According to r²SCAN on HSE06 geometries, a substitutional Ge dopant paired with a substitutional Be dopant (Ge_C–Be_C) in diamond (carbon) (charge -1, spin 1/2, about C3v symmetry, nucleus: C with 4 C at 1.53 to 1.55 Å, 4.95 Å from the atom with the most spin, mean of 3 alike) has a Voronoi spin population of the atom of 0.017 electrons. At the r²SCAN level, Si substituting for Al paired with C substituting for O (Si_Al–C_O) in alpha-alumina (R-3c, rhombohedral) (charge +2, C1 symmetry) shows a C–O bond length at the defect (80-site supercell, single k-point) of 1.570 Å, an average Si–O bond length (3 bonds of the defect Si, 80-site supercell, single k-point) of 1.781 Å and a net μ_spin of 1 Bohr magnetons.